Simulation summary

| formula | symmetry | case | theory | remark | result |
|---|---|---|---|---|---|
| Ir2RhAl3 | Cmmm | +1% biaxial strain in the (001) plane | DFT (r2SCAN) | - | distance from Ir to its farthest first-shell neighbor 2.608 Å; lattice strain Δd/d0 of the (001) planes -0.810 % |
| IrMnNiV | Pmmm, No. 47 | -2% uniaxial deformation along [100] | DFT (r2SCAN) | doubtful | distance from Ir to its farthest first-shell neighbor 2.659 Å; ⟨ε⊥⟩ 0.766 % |
| CoIr2Ni | C2/m, No. 12 | -0.75% uniaxial deformation along [100] | DFT (r2SCAN) | - | distance from Ir to its farthest first-shell neighbor 2.674 Å; ⟨ε⊥⟩ 0.168 % |
| CoIrGe2 | Pmn21 | -1% uniaxial strain along [010] | DFT (r2SCAN) | - | distance from Ir to its farthest first-shell neighbor 3.123 Å; ⟨ε⊥⟩ 0.537 % |
| IrSiY2 | Amm2, No. 38 | -2% uniaxial deformation along [001] | DFT (r2SCAN) | - | distance from Ir to its farthest first-shell neighbor 2.465 Å; ⟨ε⊥⟩ 0.786 % |
| Ir5Ta3 | Amm2, No. 38 | - | DFT (r2SCAN) | - | distance from Ir to its farthest first-shell neighbor 2.891 Å |
| Ir5Re | Cmmm, No. 65 | - | DFT (r2SCAN) | - | distance from Ir to its farthest first-shell neighbor 2.825 Å |
| Ir5Mo | Cmmm, No. 65 | external pressure of 4 GPa | DFT (r2SCAN) | - | distance from Ir to its farthest first-shell neighbor 2.812 Å; volume change -1.078 % |
| BIn2Ir2 | Immm, No. 71 | external pressure of 4.5 GPa | DFT (r2SCAN) | - | distance from Ir to its farthest first-shell neighbor 2.111 Å; volume change -2.570 % |